Computed values

| Formula | Space group | Functional | Permittivity at 633 nm (ε1) | Permittivity at 633 nm (ε2) |
|---|---|---|---|---|
| Sr4Pd2Al3 | C2/m | r2SCAN | -7.8 | 9.3 |
| GaNiLa₃ | C2/m, #12 | r2SCAN | -1.9 | 25 |
| Zn₂Ni₃La₂ | C2/m, #12 | r2SCAN | -2.3 | 22 |
| MnRh₂Si | P4/mmm, #123 | r2SCAN | 3.7 | 30 |
| PdRhTa | I4mm, #107 | r2SCAN | 14 | 12 |
| Hg₂KF₆ | C2/m, #12 | r2SCAN+rVV10 | 1.7 | 0.34 |
| Bi₂PtLa | P4/nmm, #129 | r2SCAN+rVV10 | -4.2 | 13 |
| AgMgYLa | F-43m, #216 | r2SCAN | -3.3 | 9.9 |